formula	symmetry	case	functional	remark	result
lanthanum trifluoride	No. 59	mobile electrons	HSE06 with spin–orbit coupling	-	highest power factor over relaxation time (300 K) 9.3 ×10¹⁰ W/(m K² s); highest power factor over relaxation time (600 K) 25 ×10¹⁰ W/(m K² s); highest power factor over relaxation time (900 K) 32 ×10¹⁰ W/(m K² s)
Ru₄ThP₁₂	No. 204	hole transport	r2SCAN with spin–orbit coupling	The undoped crystal's own electrons and holes change the coefficient by 10 μV/K or more up to 10¹⁸ per cm³ at 300 K, up to 10¹⁹ at 600 K and up to 10²⁰ at 900 K, and the second set's often at heavier doping and lower temperature too. Those values hang on the gap, and on giving electrons and holes the same relaxation time. r2SCAN usually makes a gap too narrow. HSE06 gives these bands a gap of 0.37 eV	highest power factor over relaxation time (with a coefficient of at least 100 microvolt per K, 900 K) 8.2 ×10¹⁰ W/(m K² s)
orthorhombic CaZrO3	Pnma	holes	r2SCAN with spin–orbit coupling	-	highest power factor over relaxation time (300 K) 16 ×10¹⁰ W/(m K² s); highest power factor over relaxation time (600 K) 28 ×10¹⁰ W/(m K² s); highest power factor over relaxation time (900 K) 31 ×10¹⁰ W/(m K² s)
chalcopyrite AlGaP₂	-	mobile electrons	HSE06 with spin–orbit coupling	-	highest power factor over relaxation time (300 K) 10 ×10¹⁰ W/(m K² s); highest power factor over relaxation time (600 K) 29 ×10¹⁰ W/(m K² s); highest power factor over relaxation time (900 K) 59 ×10¹⁰ W/(m K² s)
Ba₃SiS₅	No. 62	mobile electrons	r2SCAN with spin–orbit coupling	-	highest power factor over relaxation time (300 K) 10 ×10¹⁰ W/(m K² s); highest power factor over relaxation time (600 K) 19 ×10¹⁰ W/(m K² s); highest power factor over relaxation time (900 K) 23 ×10¹⁰ W/(m K² s)
In₂GeS	No. 122	mobile electrons	HSE06 with spin–orbit coupling	-	highest power factor over relaxation time (300 K) 0.90 ×10¹⁰ W/(m K² s); highest power factor over relaxation time (600 K) 2.5 ×10¹⁰ W/(m K² s); highest power factor over relaxation time (900 K) 4.6 ×10¹⁰ W/(m K² s)
Zn2SnTe4	P-42m	electrons	r2SCAN with spin–orbit coupling	The undoped crystal's own electrons and holes change the coefficient by 10 μV/K or more up to 10¹⁹ per cm³ at 300 K, up to 10¹⁹ at 600 K and up to 10²⁰ at 900 K, and the second set's often at heavier doping and lower temperature too. Those values hang on the gap, and on giving electrons and holes the same relaxation time. r2SCAN usually makes a gap too narrow. HSE06 gives these bands a gap of 0.19 eV	highest power factor over relaxation time (300 K) 3.4 ×10¹⁰ W/(m K² s); highest power factor over relaxation time (600 K) 9.4 ×10¹⁰ W/(m K² s); highest power factor over relaxation time (900 K) 17 ×10¹⁰ W/(m K² s)
NbRuP	Pnma	electrons	HSE06 with spin–orbit coupling	-	highest power factor over relaxation time (300 K) 0.21 ×10¹⁰ W/(m K² s); highest power factor over relaxation time (600 K) 0.50 ×10¹⁰ W/(m K² s); highest power factor over relaxation time (900 K) 0.86 ×10¹⁰ W/(m K² s)
Ga₃Ru	No. 136	mobile electrons	HSE06 with spin–orbit coupling	-	highest power factor over relaxation time (with a coefficient of at least 100 microvolt per K, 300 K) 5.8 ×10¹⁰ W/(m K² s)
NbAu₃Te₄	No. 215	hole transport	r2SCAN with spin–orbit coupling	The undoped crystal's own electrons and holes change the coefficient by 10 μV/K or more up to 10¹⁸ per cm³ at 900 K, and the second set's often at heavier doping and lower temperature too. Those values hang on the gap, and on giving electrons and holes the same relaxation time. r2SCAN usually makes a gap too narrow. HSE06 gives these bands a gap of 1.46 eV	highest power factor over relaxation time (with a coefficient of at least 100 microvolt per K, 300 K) 4.5 ×10¹⁰ W/(m K² s); highest power factor over relaxation time (with a coefficient of at least 100 microvolt per K, 600 K) 30 ×10¹⁰ W/(m K² s)
Sc2SnTe4	C2/m	holes	r2SCAN with spin–orbit coupling	The undoped crystal's own electrons and holes change the coefficient by 10 μV/K or more up to 10¹⁹ per cm³ at 300 K, up to 10²⁰ at 600 K and up to 10²⁰ at 900 K, and the second set's often at heavier doping and lower temperature too. Those values, of which some even have their sign reversed, hang on the gap, and on giving electrons and holes the same relaxation time. r2SCAN usually makes a gap too narrow. HSE06 gives these bands a gap of 0.27 eV	highest power factor over relaxation time (300 K) 3.4 ×10¹⁰ W/(m K² s); highest power factor over relaxation time (600 K) 9.7 ×10¹⁰ W/(m K² s); highest power factor over relaxation time (900 K) 18 ×10¹⁰ W/(m K² s)
Dy2O3	P-3m1	electrons	r2SCAN with spin–orbit coupling	-	highest power factor over relaxation time (300 K) 7.1 ×10¹⁰ W/(m K² s); highest power factor over relaxation time (600 K) 25 ×10¹⁰ W/(m K² s); highest power factor over relaxation time (900 K) 51 ×10¹⁰ W/(m K² s)